DFT results

zinc blende GaP, defect pair of silicon substituting for gallium and silicon substituting for gallium, charge state 0, Cs symmetry
functional: PBEsol at r2SCAN's lattice
remark: the structure may be metastable in r2SCAN
mean distance from Si to 3 P neighbours (for the defect's Si with the shorter distance to its nearest P, 64-site cell, one k-point): 2.270 Å
mean distance from Si to 3 P neighbours (for the defect's Si with the longer distance to its nearest P, 64-site cell, one k-point): 2.283 Å